Simulation summary

When a substitutional Cd impurity at the Si site (Cd_Si) in beta-Si3N4 is calculated with DD-RSH-CAM (remark: this charge state isn't settled), the distance from the Cd atom to its nearest neighbour, N (charge -4) is 2.06 Å and the displacement of the Cd atom from the lattice site (charge -4) is 0.12 Å.